| formula | space group | system | functional | remark | result |
|---|---|---|---|---|---|
| gas-phase reaction WF6 + Si(OH)(OSiH3)3 → W(OH)F5 + SiF(OSiH3)3 | - | second reactant: a molecular model of a lone silanol; surface modeled: silica | transition-state theory with Eckart tunneling on r²SCAN-D4//ωB97X-D3(BJ) | not checked against measurements; a lower saddle may exist | log10 of the high-pressure-limit rate constant (cm³ molecule⁻¹ s⁻¹) at 100 °C -25.1; log10 of the high-pressure-limit rate constant (cm³ molecule⁻¹ s⁻¹) at 200 °C -23.4; log10 of the high-pressure-limit rate constant (cm³ molecule⁻¹ s⁻¹) at 300 °C -22.2; log10 of the high-pressure-limit rate constant (cm³ molecule⁻¹ s⁻¹) at 400 °C -21.4 |
| trivalent Si center back-bonded to two Si atoms and one O atom near the Si(001)/HfSiO$_4$ interface | - | 0.7 Å into the Si from interface 1, the upper (001) face of Si against HfSiO4, total charge 0, reaction: among the atoms of Si• + HCl, a step that breaks O-Hf and O-H and forms Si-H and Si-Cl | r²SCAN+rVV10 | one path at one site in one model; the start was held apart, and is no minimum; not checked against measurements | energy change from the isolated neutral dangling bond and gaseous HCl to the initial state 0.31 eV |
| tantalum carbide (TaC) | Fm$\bar{3}$m | Y diffusing by the vacancy mechanism, on Ta's site, paired with a vacancy of Ta, rich limits set by the pure elements or spontaneous vacancies, ignoring other compounds | optB86b-vdW on r²SCAN geometries | the same calculation in r2SCAN missed its lab check; diffusion in real samples may be far faster | Q with thermal equilibrium vacancies (Ta-rich limit) 8.57 eV; Q with thermal equilibrium vacancies (C-rich limit) 7.98 eV |
| otherwise unpassivated GaN(11$\bar{2}$0) surface | - | reaction NH3(g) + H* → NH2* + H2(g) (exchange with a surface group; the molecule's H atom bonds to the surface group's H atom, and the rest of the molecule stays on the surface) at a surface Ga atom, 1.14 nm² cell | RPBE//r²SCAN+rVV10 | not checked against measurements; a higher saddle may lie on the way; the barrier may be largely the molecule's release from another site; the saddle covers only a later part of the step; the saddle covers only part of the step | reverse activation energy from the adsorbed products 0.06 eV |
| TiF$_4$* → TiF$_3$* + F* on Si-terminated C54-TiSi$_2$(111) with preadsorbed CH$_3$ at 8.8 nm⁻² | - | 1.36 nm² cell | RPBE//rev-vdW-DF2 | the surface itself rearranges; the layer rearranges into a higher form than its reference, and a lower one may exist; may include a further rebuilding of the surface; DFT didn't follow the whole path | transition-state energy relative to the adsorbed reactant 2.45 eV; saddle-point energy with respect to the gaseous reactant 2.52 eV; ΔΔE_TS (covered − clean, each vs. gas phase) 1.85 eV |
| gas-phase proton-transfer reaction RhF$_6$ + HCOOH → Rh(HCOO)F$_5$ + HF | - | - | ωB97X-D3(BJ) | - | H-F distance (new bond, second product) 0.93 Å; BO_Mayer(H–F) of the new bond in product 2 0.97 |
| diffusion of the pair of substitutional B and a vacancy on Si sites along the coincidence interface of C54 TiSi2(001) with Si-terminated 3C-SiC(111) | - | matched at 3:7 surface cells, rotated by 10.7°, SiC strained by 1.6% and 1%, with a the shortest axis and c the longest | r2SCAN | this method missed its lab check; an idealized interface | migration activation energy E$_a$,m parallel to [110] 1.86 eV; activation energy for in-plane migration normal to [110] 1.86 eV; lowest activation energy for migration along the boundary minus that in the bulk 0.89 eV; migration barrier in the easiest direction minus the bulk's, plus the segregation energy -1.99 eV |
| amorphous In-Ga-Zn-O (In:Ga:Zn = 10:1:1) | - | O atom (bonded to 1 In, 1 Ga and 1 Zn; to 3 In and 1 Zn without the defect; 2.58 Å from the defect) at an O vacancy (charge +2; the missing O was bonded to 2 In and 1 Ga; nearest metals Ga at 1.3 Å, In at 2.4 Å, In at 2.5 Å, Zn at 2.9 Å and In at 3.3 Å) | HSE06 on r²SCAN geometries | such values missed their lab check; a learned potential made the glass; includes a lasting rearrangement of the glass | C_Q(¹⁷O) 6.05 MHz |